Within PBEsol, a N-for-O substitution (site 2 of 3) in barium calcium hafnium oxide (BaCaHf2O6) [Imm2] (on 1 of 18 sublattice sites) is found to have a substitution energy E_sub of 5.5 eV. A neutral Se vacancy defect (next to 3 Ca, 1 Mn and 2 Sn) in calcium manganese tin selenide (Ca2MnSnSe4) [P2/m] (32-atom host supercell) was studied in PBEsol (remark: doubtful: the moment doesn't fit the electron count, so bands are partly filled on this k-mesh), where its calculated width of the largest electronic gap close to EF equals 0.349 eV and its calculated E_gap (HOMO-LUMO) equals 0.000 eV. a (110)-oriented intermetallic Ta4Mo5 surface [I4/mmm] (13.6 Å thick film) was studied in rev-vdW-DF2 (remark: doubtful: it includes the strain energy of another functional's geometry), where its γ_surf equals 3.0 J/m². Within r2SCAN, a Si-for-B substitution in BIn3N4 [P-43m] (on 1 of 8 sublattice sites) is found to have a substitution energy E_sub of -2.2 eV. A neutral Ga vacancy defect (8-fold site) in intermetallic CaRhGa3 [I4mm] (25-atom host supercell) was studied in r2SCAN, where its mean radial displacement of the defect's first coordination shell (positive outward) equals -0.292 Å and its largest host-atom relaxation distance equals 0.866 Å. Within HSE06, lutetium aluminum hydride (LuAlH6) [Fm-3m] is found to have a theoretical density of 3.247 g/cc, an avg. NN distance rNN of 1.753 Å, a cell parameter a of 7.522 Å and a nearest-neighbor distance averaged over H atoms of 1.711 Å. intermetallic Pd2Ni [C2/m] was studied in MS1, where its mean density of states in a window of roughly ±0.2 eV centred on EF equals 0.917 states/eV per atom, its degree of spin polarisation around EF equals -63.31 % and its largest on-site spin moment equals 1.035 μB. a (010)-oriented Cd2S2TeZn surface [Cm] (8.3 Å thick film) was studied in HISS+SOC, where its calculated band gap equals 3.0 eV. A vanadium-for-Si substitution in tantalum disilicide [P3212] (on 1 of 18 sublattice sites) was studied in r2SCAN, where its mean density of states in a window of roughly ±0.4 eV centred on EF equals 0.325 states/eV per atom. intermetallic Nb3WCr8 [P3m1] was studied in HISS, where its mean density of states in a window of roughly ±0.4 eV centred on EF equals 0.603 states/eV per atom. Within HSE06, AgAu3Cu2Sn2 [Pm] is found to have a mean density of states in a window of roughly ±0.4 eV centred on EF of 0.266 states/eV per atom. A neutral Mo-on-Mn antisite in intermetallic Mo2CrMn3 [R-3m] (24-atom host supercell) was studied in PBEsol, where its mean density of states in a window of roughly ±0.4 eV centred on EF equals 1.291 states/eV per atom.